{"formula": "NiGaO3", "sg": "P-1, No. 2", "case": "at T = 300 K", "xc": "r²SCAN+U", "Λ_median of heat-carrying phonons [nm]": 57, "median velocity of the phonons responsible for heat conduction [km s⁻¹]": 3.9, "median lifetime of the phonons responsible for heat conduction [ps]": 12}
{"formula": "LaRhTeO6", "sg": "P-31c, No. 163", "case": "at T = 300 K", "xc": "DFT (r2SCAN)", "Λ_median of heat-carrying phonons [nm]": 27, "median velocity of the phonons responsible for heat conduction [km s⁻¹]": 2.5, "median lifetime of the phonons responsible for heat conduction [ps]": 11}
{"formula": "BaMnSi2S6", "sg": "C2/c, No. 15", "case": "at T = 300 K", "xc": "DFT (r2SCAN)", "Λ_median of heat-carrying phonons [nm]": 18, "median velocity of the phonons responsible for heat conduction [km s⁻¹]": 2.3, "median lifetime of the phonons responsible for heat conduction [ps]": 7.3}
{"formula": "BaCa2Si3O9", "sg": "P-1", "case": "at 300 K", "xc": "DFT (r2SCAN)", "Λ_median of heat-carrying phonons [nm]": 25, "median velocity of the phonons responsible for heat conduction [km s⁻¹]": 2.9, "median lifetime of the phonons responsible for heat conduction [ps]": 8.1}
{"formula": "GdO2", "sg": "C2/m, No. 12", "case": "at T = 300 K", "xc": "DFT (r2SCAN)", "Λ_median of heat-carrying phonons [nm]": 40, "median velocity of the phonons responsible for heat conduction [km s⁻¹]": 2.8, "median lifetime of the phonons responsible for heat conduction [ps]": 13}
{"formula": "Mg2ZrO4", "sg": "C2/m, No. 12", "case": "at T = 300 K", "xc": "DFT (r2SCAN)", "Λ_median of heat-carrying phonons [nm]": 78, "median velocity of the phonons responsible for heat conduction [km s⁻¹]": 4.2, "median lifetime of the phonons responsible for heat conduction [ps]": 17}
{"formula": "AlB2-type ScB2", "sg": "P6/mmm", "case": "at 300 K", "xc": "DFT (r2SCAN)", "Λ_median of heat-carrying phonons [nm]": 210, "median velocity of the phonons responsible for heat conduction [km s⁻¹]": 6.5, "median lifetime of the phonons responsible for heat conduction [ps]": 30}
{"formula": "BaPr2CoS5", "sg": "I4/mcm, No. 140", "case": "at T = 300 K", "xc": "DFT (r2SCAN)", "Λ_median of heat-carrying phonons [nm]": 17, "median velocity of the phonons responsible for heat conduction [km s⁻¹]": 2.4, "median lifetime of the phonons responsible for heat conduction [ps]": 7.2}